First-principles data

Q: What does r²SCAN+U+rVV10 give for Cs₃Mn₂SnBr₉ in P-3m1, #164?
A: The valence-band hole effective mass within the ab plane is 0.81 m_0 and the hole effective mass along [001] is 8.3 m_0.

Task: estimate the r²SCAN+rVV10 result for Na₂CaUSe₄ in P2/m, #10.
Answer: b-axis hole effective mass 0.74 m_0 and hole effective mass along the a axis 7.5 m_0

Task: estimate the r²SCAN result for SrLu₂F₈ in C2/m, #12.
Answer: effective mass of holes at an angle of 6° to [10−1] 3.5 m_0, b-axis hole effective mass 9.2 m_0 and hole mass 22° off the ab-plane normal 18 m_0

Task: estimate the r²SCAN+rVV10 result for NaTmBr₄ in P2/m, #10.
Answer: hole effective mass along the a axis 1.4 m_0, b-axis hole effective mass 1.6 m_0 and m_h* (⊥ ab plane) 6.6 m_0

Task: estimate the r²SCAN result for Na₃LiPu₂S₆ in C2/m, #12.
Answer: b-axis hole effective mass 0.60 m_0, hole effective mass at 18 degrees from the direction perpendicular to the bc plane 5.4 m_0 and m* of holes at 18° from the c-axis 6.4 m_0

Task: estimate the r²SCAN+rVV10 result for Sr2SnS3 in Immm.
Answer: b-axis hole effective mass 0.14 m_0, hole effective mass along [001] 4.3 m_0 and hole effective mass along the a axis 5.5 m_0

Q: What does r²SCAN give for ZnV₂O₆ in P-31m, #162?
A: The valence-band hole effective mass within the ab plane is 2.3 m_0 and the hole effective mass along [001] is 0.66 m_0.

Q: What does r²SCAN give for SrAt₂·2H₂O in C2/c, #15?
A: The hole effective mass along [001] is 0.28 m_0, the b-axis hole effective mass is 1.9 m_0 and the effective mass of holes normal to the (100) plane is 11 m_0.

Task: estimate the r²SCAN+rVV10 result for Li2ZnSiTe4 in I-4.
Answer: valence-band hole effective mass within the ab plane 0.70 m_0 and hole effective mass along [001] 0.49 m_0

Task: estimate the r²SCAN result for CsYSe₃O₈ in P-1, #2.
Answer: effective mass of holes at an angle of 12° to [1−10] 3.1 m_0, effective mass of holes at an angle of 10° to [11−1] 4.0 m_0 and effective mass of holes at an angle of 8° to [101] 15 m_0

Task: estimate the r²SCAN+U result for LaCrRuO₆ in P-1, #2.
Answer: effective hole mass along a direction 5° from the a axis 4.7 m_0, m* of holes at 11° from the c-axis 9.1 m_0 and effective hole mass at 11 degrees from the direction perpendicular to the a–c plane 19 m_0

Q: What does r²SCAN give for Na₃ErTm₂S₆ in C2/m, #12?
A: The b-axis hole effective mass is 0.67 m_0, the hole effective mass along the a axis is 0.67 m_0 and the m_h* (⊥ ab plane) is 3.7 m_0.